Computed values

When Hf₂NbSb in P4/mmm is calculated with HSE12s, the calculated bandgap is 0.00 eV.

When AgCuCdGeSe4 in I-4 is calculated with HSE06, the calculated bandgap is 0.78 eV.

We ran PBEsol on WPt₂ in I4/mmm (on the lattice of TaPt2) and found that its calculated bandgap is 0.00 eV.

When K3Zn2F7 in I4/mmm (+1.6% biaxial strain in the (100) plane) is calculated with r2SCAN, the calculated bandgap is 4.82 eV.

When HfNbGe2 in Imm2 is calculated with HSE03, the calculated bandgap is 0.00 eV.

We ran HSE06 on W₃Ta₈Mo in Immm and found that its calculated bandgap is 0.00 eV.

We ran B1WC on ScInN₂ in P4/nmm and found that its calculated bandgap is 1.55 eV.

When TiWN in P31m is calculated with PBEsol, the calculated bandgap is 0.00 eV.

We ran HSE06 on FrAgCu2Se2 in C2/m (+1% biaxial strain in the (010) plane) and found that its calculated bandgap is 2.64 eV.

We ran ωB97X on zinc tungsten oxide in I4₁/a and found that its calculated bandgap is 8.85 eV.

When tellurium(IV) oxide in C2 (at 1.5 GPa) is calculated with HSE06, the calculated bandgap is 4.28 eV. In experiments on TeO2 (amorphous) at ambient pressure, the optical gap is 3.44 eV.

When antifluorite rubidium(I) oxide is calculated with HSE06, the calculated bandgap is 2.69 eV.

When InGaSTe₂ in Cc (-1.5% biaxial strain in the (001) plane) is calculated with evGW@r²SCAN, the calculated bandgap is 2.52 eV.

When ZrNb₂C₂ in Immm is calculated with r2SCAN, the calculated bandgap is 0.00 eV.

We ran r²SCAN+rVV10 on MnHfN₂ in P3m1 (on the lattice of ZnHfN2) and found that its calculated bandgap is 0.00 eV.

When Li₂H₆PtO₆ in P3̄ (-1.5% biaxial strain in the (0001) plane) is calculated with GW (G0W0 from HSE06), the calculated bandgap is 6.12 eV.